LaSiGeNbO8 [I-4m2]; DFT-LDA; elastic stiffness coefficient c33 402.4 GPa; elastic stiffness coefficient c44 64.40 GPa; maximum phonon frequency at Γ (simulation cell) 1034 cm^-1; energy of mixing ΔE_mix (reference states: LaSi2NbO8 and LaGe2NbO8, both in space group I-4m2) -9.367 meV per atom; ν_H 0.336; longitudinal wave velocity of the polycrystalline aggregate 7.459 km s⁻¹